Computed values

Calculations on the reaction consuming 5 MoOCl₄(g) and 8 SiH₄(g) and releasing 5 SiCl₄(g), 11 H₂(g) and 5 H₂O(g) per Mo₅Si₃(s) formed with RPBE//rev-vdW-DF2 (remark: this method missed its lab check, putting depositions too far uphill) yield a ΔE_elec of reaction of -13.43 eV, a Gibbs free energy of reaction at 200 °C and 1 bar partial pressure of each gas of -16.82 eV, a Gibbs free energy of reaction at 300 °C and 1 bar partial pressure of each gas of -17.61 eV and a Gibbs free energy of reaction at 400 °C and 1 bar partial pressure of each gas of -18.42 eV.
With PBEsol on r2SCAN geometries, we obtain for K diffusing by the vacancy mechanism in dititanium nitride in #136 (on Ti's site, paired with a vacancy of Ti) (remark: not checked against measurements; activation energies built on it missed their lab check) a migration energy along [001] of 3.16 eV, an upper limit on the migration energy for diffusion in all three dimensions of 3.59 eV and an energy of the highest solute–vacancy exchange transition state above the lowest-energy solute–vacancy pair of 3.16 eV.
With GGA-PBEsol, we obtain for a 6-atom Mg cluster on bare monoclinic HfO2(-111) (unreacted with the surface) (remark: the same calculation in r2SCAN+rVV10 missed its lab check; a larger cell may hold a lower, longer shape) an E_upright/heaped − E_flat of 0.02 eV.
Calculations on Al(C₂H₅)₃ adsorbed on the Al-terminated (100) face of RuAl after preadsorption of 1.9 PF₃ species per nm² (1.07 nm² cell) with rev-vdW-DF2 (remark: this method missed its lab check on clean surfaces; an adsorbed state may be short-lived) yield an adsorption energy ΔE_ads (exothermic negative) of -1.92 eV and a shift in adsorption energy vs. the clean surface (positive if weaker) of -0.24 eV.